DFT results

MnNaBr₂Cl (No. 63) by r2SCAN+U+rVV10 → net spin moment 0.00 μB/atom
L12 IrMn₃ (No. 221) by DFT-r2SCAN → optical reflectivity R at 450 nm 60 %, optical reflectivity R at 550 nm 61 %, optical reflectivity R at 633 nm 59 %, optical reflectivity R at 650 nm 60 %
C15H21BrO2 (P21) by r2SCAN+rVV10 → effective hole mass along a direction 2° from the a axis 3.4 m_0, b-axis hole mass mh,b 5.8 m_0
Cu2ZrSn2S5 (C2/m) by DFT-r2SCAN → number of electrons in occupied 3d states per Cu atom 9.7, barycentre of the filled part of the Cu 3d band referenced to the valence band edge Ev -2.73 eV, number of electrons in occupied 4d states per Zr atom 2.7, number of electrons in occupied 5s states per Sn atom 1.9, barycentre of the filled part of the Sn 5s band referenced to the valence band edge Ev -6.35 eV, number of electrons in occupied 5p states per Sn atom 1.5
NiMgEuH₄ (No. 198) by DFT-r2SCAN → C11 94.3 GPa, C12 34.3 GPa, C44 36.4 GPa
6H-Ru₂YBa₃O₉ by DFT-r2SCAN → electron DOS mass mde 14 m_0, Nc at 300 K 1.4e+21 cm⁻³, energy separation to the next conduction band of the same spin 0.00 eV, hole effective mass 4.5 m_0, hole density-of-states effective mass 6.1 m_0, valence-band effective DOS at 300 K 3.8e+20 cm⁻³
Pt₆PdTa (No. 123) by DFT-r2SCAN → Im ε_inter at ħω = 3 eV 19, Im ε_inter at ħω = 5 eV 7.4
Bi₂Ag₃K₂Rb (No. 166) by r2SCAN+rVV10 → electron DOS mass mde 0.35 m_0, Nc at 300 K 5.1e+18 cm⁻³, energy separation to the next conduction band 0.86 eV, hole effective mass 0.68 m_0, hole density-of-states effective mass 4.4 m_0, valence-band effective DOS at 300 K 2.3e+20 cm⁻³
UErCa₂O₆ (No. 146) by r2SCAN+U → U site magnetic moment without 4f moments 0.90 μB
Mg₆Ca₅Sr (No. 65) by DFT-r2SCAN → N_4d(EF) of Sr in states/(eV·Sr atom) 1.20, N_3d(EF) of Ca in states/(eV·Ca atom) 0.82
CaVF4 (C2/c) by r2SCAN+U → shortest V–F distance 2.00 angstrom, shortest Ca–F distance 2.24 angstrom
CrY₃S₆ (No. 58) by DFT-r2SCAN → ⟨q_Bader⟩(Y) 2.02 e, ⟨q_Bader⟩(Cr) 1.42 e, ⟨q_Bader⟩(S) -1.25 e